Simulation summary

[PBEsol, with the gap widened to HSE06's] tetragonal rubidium aluminum telluride (RbAlTe₂) in I4/mcm, carriers: electrons: ε∞ (scissor-corrected to the HSE06 gap) = 5.4, ε_static (Eg widened to the HSE06 value) = 8.4
[PBEsol, with the gap widened to HSE06's] NaLi2H3 in P-3m1, carriers: holes: ε∞ (scissor-corrected to the HSE06 gap) = 3.4, ε_static (Eg widened to the HSE06 value) = 12.2
[PBEsol, with the gap widened to HSE06's] B1 CaO, carriers: holes: ε∞ (scissor-corrected to the HSE06 gap) = 3.4, ε_static (Eg widened to the HSE06 value) = 16.5
[PBEsol, with the gap widened to HSE06's] Na3HTe in Pm-3m, carriers: holes: ε∞ (scissor-corrected to the HSE06 gap) = 4.2, ε_static (Eg widened to the HSE06 value) = 11.5
[PBEsol, with the gap widened to HSE06's] LuHSe in P63/mmc, carriers: holes: ε∞ (scissor-corrected to the HSE06 gap) = 8.0, ε_static (Eg widened to the HSE06 value) = 16.7
[PBEsol, with the gap widened to HSE06's] 2H-PbI₂ in P3̄m1: ε∞ (scissor-corrected to the HSE06 gap) = 5.6, ε_static (Eg widened to the HSE06 value) = 18.5